Calculated properties

According to r²SCAN with semicore states, an O atom (bonded to 2 In and 1 Ga at 1.84 to 2.11 Å) in amorphous In-Ga-Zn-O (In:Ga:Zn = 1:3:2) (defect-free quenched configuration #2) (remark: such values missed their lab check; a learned potential made the glass) has a ¹⁷O quadrupole coupling constant (C_Q) of 5.26 MHz.

At the r²SCAN with semicore states level, an O atom (bonded to 1 In, 1 Ga and 2 Zn at 1.87 to 2.19 Å) in amorphous InGaZnO4 (cooled at 270 K/ps) (defect-free, quenched sample 3) (remark: such values missed their lab check; a learned potential made the glass) shows a ¹⁷O quadrupole coupling constant (C_Q) of -2.05 MHz.

At the HSE06 on r²SCAN geometries level, an O atom (bonded to 2 In and 1 Zn; 3.60 Å from the defect) at an O vacancy holding one H (charge +1; as H on metal; the missing O was bonded to 2 In and 2 Zn; nearest metals In at 2.1 Å, In at 2.3 Å, Zn at 2.5 Å, Zn at 3.1 Å and In at 3.7 Å) in amorphous In-Ga-Zn-O (In:Ga:Zn = 2:1:2) (remark: such values missed their lab check; a learned potential made the glass; the sign means little, as η is near 1) shows a ¹⁷O quadrupole coupling constant (C_Q) of 4.37 MHz.

At the LAK on r²SCAN geometries level, an O atom (bonded to 3 Ga at 1.81 to 2.02 Å) in a-Ga-Zn-O (cation ratio Ga:Zn = 5:1) (defect-free quenched configuration #1) (remark: such values missed their lab check; a learned potential made the glass) shows a ¹⁷O quadrupole coupling constant (C_Q) of 5.13 MHz.

According to r²SCAN with semicore states, an O atom (bonded to 3 In and 1 Zn at 2.07 to 2.45 Å) in amorphous In-Ga-Zn-O (In:Ga:Zn = 4:2:3) (defect-free quenched configuration #3) (remark: such values missed their lab check; a learned potential made the glass) has a ¹⁷O quadrupole coupling constant (C_Q) of 4.27 MHz.

At the HSE06 on r²SCAN geometries level, an O atom (bonded to 3 Ga; 3.97 Å from the defect) at an O vacancy holding one H (charge -1; as H on metal; the missing O was bonded to 1 In and 3 Ga; nearest metals Ga at 1.5 Å, Ga at 2.1 Å, Ga at 2.1 Å, In at 2.3 Å and In at 3.5 Å) in a-In-Ga-O (cation ratio In:Ga = 1:5) (remark: such values missed their lab check; a learned potential made the glass; metals trap two of the electrons, and in HSE06 such forms are almost never as stable as charge +1) shows a ¹⁷O quadrupole coupling constant (C_Q) of 5.68 MHz.

At the HSE06 on r²SCAN geometries level, an O atom (bonded to 3 In and 1 Zn; to 4 In and 1 Zn without the defect; 3.24 Å from the defect) at an O vacancy holding one H (charge +1; as H on metal; the missing O was bonded to 4 In; nearest metals In at 2.0 Å, In at 2.2 Å, In at 2.8 Å, In at 3.0 Å and In at 3.6 Å) in a-In-Zn-O (cation ratio In:Zn = 5:1) (remark: such values missed their lab check; a learned potential made the glass) shows a ¹⁷O quadrupole coupling constant (C_Q) of 1.31 MHz.

According to LAK on r²SCAN geometries, an O atom (bonded to 2 In and 2 Zn at 1.97 to 2.18 Å) (the lower in coupling of 2 such) in a-In-Zn-O (cation ratio In:Zn = 1:3) (defect-free quenched configuration #3) (remark: such values missed their lab check; a learned potential made the glass) has a ¹⁷O quadrupole coupling constant (C_Q) of -1.45 MHz.

According to LAK on r²SCAN geometries, an O atom (bonded to 2 In, 1 Ga and 1 Zn; 3.42 Å from the defect) at an O vacancy holding one H (charge +1; as H on metal; the missing O was bonded to 1 In and 3 Zn; nearest metals Zn at 2.0 Å, Zn at 2.1 Å, Zn at 2.4 Å, In at 2.5 Å and In at 3.0 Å) in amorphous In-Ga-Zn oxide (In:Ga:Zn = 3:1:1) (remark: such values missed their lab check; a learned potential made the glass) has a ¹⁷O quadrupole coupling constant (C_Q) of 2.28 MHz.

According to r2SCAN, an O atom (of a hydroxyl; neighbours Ga at 2.07 Å (which has 5 O), In at 2.23 Å (6 O), In at 2.25 Å (5 O); H at 0.978 Å; 0.98 Å from the defect) at interstitial H (charge +1; as a hydroxyl; nearest metals Ga at 2.5 Å, In at 2.7 Å, Zn at 2.7 Å, In at 2.9 Å and Ga at 2.9 Å) in amorphous In-Ga-Zn oxide (In:Ga:Zn = 1:2:1) (remark: such values missed their lab check; a learned potential made the glass) has a ¹⁷O quadrupole coupling constant (C_Q) of -5.88 MHz and an EFG asymmetry parameter η of 0.30.

According to HSE06 on r²SCAN geometries, an O atom (bonded to 1 In and 2 Ga; 2.81 Å from the defect) at an O vacancy holding two H (charge +2; as one H on metal and a hydroxyl; the missing O was bonded to 3 In and 1 Ga; nearest metals In at 2.1 Å, Ga at 2.1 Å, In at 2.4 Å, In at 2.6 Å and In at 3.3 Å) in a-In-Ga-O (cation ratio In:Ga = 2:1) (remark: such values missed their lab check; a learned potential made the glass) has a ¹⁷O quadrupole coupling constant (C_Q) of 6.28 MHz.

At the LAK on r²SCAN geometries level, an O atom (bonded to 1 In and 3 Zn at 1.91 to 2.34 Å) in amorphous In-Ga-Zn-O (In:Ga:Zn = 2:1:3) (defect-free quenched configuration #1) (remark: such values missed their lab check; a learned potential made the glass) shows a ¹⁷O quadrupole coupling constant (C_Q) of -2.25 MHz.